{"compound": "Sn2GePb", "space_group": "Pm", "method": "DFT-PBE", "average distance from the Pb site to its 4 nearest neighbors [Å]": 2.910}